PET-OMAD-S (machine-learned potential) predicts that Mg<sub>2</sub>CdZnTe<sub>4</sub> [Amm2] has a bulk modulus B of 39 GPa.
PBEsol predicts that Ti<sub>2</sub>VAu [Ama2] has a bulk modulus B of 172 GPa.
PBEsol gives LiScSeTe [R3m] a bulk modulus B of 44 GPa.
PET-OMat-S (machine-learned potential) gives Mg<sub>3</sub>Zn<sub>4</sub>S<sub>7</sub> [R3m] a bulk modulus B of 62 GPa.
Stillinger-Weber (force field) predicts that Hg<sub>4</sub>ZnS<sub>5</sub> [R3m] has a bulk modulus B of 77 GPa.
PET-OMat-S+D3(BJ) (machine-learned potential) predicts that MgBe<sub>7</sub>S<sub>5</sub>Se<sub>3</sub> [P3m1] has a bulk modulus B of 85 GPa.
PBEsol predicts that Mg<sub>2</sub>PbS<sub>3</sub> [P-3m1] has a bulk modulus B of 71 GPa.
PET-OMAD-S (machine-learned potential) predicts that Al<sub>4</sub>PAs<sub>3</sub> [I-42m] has a bulk modulus B of 71 GPa.
PBEsol gives MgZn<sub>2</sub>WAs<sub>4</sub> [I-42m] a bulk modulus B of 63 GPa.
r2SCAN gives Zr2VW [R-3m] a bulk modulus B of 138 GPa.
PBEsol predicts that MgTiIrZn [F-43m] has a bulk modulus B of 147 GPa.
PET-MAD-S 1.6 (machine-learned potential) gives TiTa<sub>2</sub>Ru [I4/mmm] a bulk modulus B of 173 GPa.
PBEsol predicts that rock-salt tin monotelluride [Fm-3m] has a bulk modulus B of 47 GPa. Measurements on SnTe (Fm-3m) find a bulk modulus of 44.7 GPa (cubic, single crystal, 150 K, from single-crystal elastic constants).
MACE-MPA-0 (machine-learned potential) predicts that HfMoInN [P-3m1] has a bulk modulus B of 132 GPa.
PET-OMAD-S (machine-learned potential) predicts that V6MoW3 [Amm2] has a bulk modulus B of 213 GPa.
PBEsol predicts that Ni<sub>4</sub>CuAl<sub>3</sub> [P4/mmm] has a bulk modulus B of 179 GPa.
PET-MAD-S 1.6 (machine-learned potential) predicts that ZnHfN2 [R-3m] has a bulk modulus B of 208 GPa.
MACE-MPA-0 (machine-learned potential) gives LaFeIrSi<sub>2</sub> [I-4m2] a bulk modulus B of 133 GPa.
r2SCAN predicts that CaMg3Te4 [Pm-3m] has a bulk modulus B of 47 GPa.
PET-MAD-S 1.6 (machine-learned potential) predicts that KAgTe [P-6m2] has a bulk modulus B of 27 GPa.
HSE06 predicts that MoRh<sub>3</sub>Al<sub>2</sub> [P4/mmm] has a bulk modulus B of 248 GPa.
r2SCAN gives stannite-type Cu<sub>2</sub>CdSiTe<sub>4</sub> a bulk modulus B of 61 GPa.
HSE06 predicts that V2WRh [P4/mmm] has a bulk modulus B of 260 GPa.
PBEsol predicts that Zr<sub>3</sub>P<sub>4</sub> [I-43d] has a bulk modulus B of 144 GPa.